Calculated properties

[DFT (r2SCAN)] Pd6Ag3Ga (space group P21/m): Ga 4p orbital occupancy per atom = 2.0, DOS-weighted average of E − EF over occupied Ga 4p states = -3.91 eV
[DFT (r2SCAN)] Li₆Au₅Zn (space group C2/m): Au 5d orbital occupancy per atom = 9.8, DOS-weighted average of E − EF over occupied Au 5d states = -4.65 eV, Zn 3d orbital occupancy per atom = 10, DOS-weighted average of E − EF over occupied Zn 3d states = -7.46 eV
[r2SCAN+rVV10] C₁₀H₁₀Br₂Cl₄CuN₂ (space group C2/c): N 2p orbital occupancy per atom = 3.5, N 2p-band center vs. VBM (occupied states) = -7.25 eV, H 1s orbital occupancy per atom = 0.6, H 1s-band center vs. VBM (occupied states) = -6.43 eV, Cu 3d orbital occupancy per atom = 9.3, Cu 3d-band center vs. VBM (occupied states) = -1.74 eV
[r2SCAN+rVV10] Ba₂InNpS₆ (space group P2₁/c): Ba 5p orbital occupancy per atom = 6.0, Ba 5p-band center vs. VBM (occupied states) = -12.21 eV, In 5s orbital occupancy per atom = 0.9, In 5s-band center vs. VBM (occupied states) = -6.74 eV, In 5p orbital occupancy per atom = 1.6, Np 6d orbital occupancy per atom = 2.7
[r2SCAN+rVV10] C₂₆H₁₈Br₂N₂Ni (space group P-1): N 2p orbital occupancy per atom = 3.2, N 2p-band center vs. VBM (occupied states) = -5.51 eV, H 1s orbital occupancy per atom = 0.7, H 1s-band center vs. VBM (occupied states) = -5.66 eV, Ni 3d orbital occupancy per atom = 8.6, Ni 3d-band center vs. VBM (occupied states) = -1.29 eV
[DFT (r2SCAN)] SrTa2O6 (space group Pnma): Ta 5d orbital occupancy per atom = 2.3, Ta 5d-band center vs. VBM (occupied states) = -3.45 eV, O 2p orbital occupancy per atom = 5.0, O 2p-band center vs. VBM (occupied states) = -2.03 eV
[DFT (r2SCAN)] NiRuGe₄ (space group I4/mcm): Ni 3d orbital occupancy per atom = 8.9, DOS-weighted average of E − EF over occupied Ni 3d states = -2.15 eV, Ru 4d orbital occupancy per atom = 7.5, DOS-weighted average of E − EF over occupied Ru 4d states = -2.96 eV, Ge 4s orbital occupancy per atom = 1.4, DOS-weighted average of E − EF over occupied Ge 4s states = -8.78 eV
[r2SCAN+rVV10] Co2SbTe2 (space group P63/mmc): Co 3d orbital occupancy per atom = 8.0, DOS-weighted average of E − EF over occupied Co 3d states = -1.71 eV, Sb 5s orbital occupancy per atom = 1.7, DOS-weighted average of E − EF over occupied Sb 5s states = -9.96 eV, Sb 5p orbital occupancy per atom = 3.4, DOS-weighted average of E − EF over occupied Sb 5p states = -4.10 eV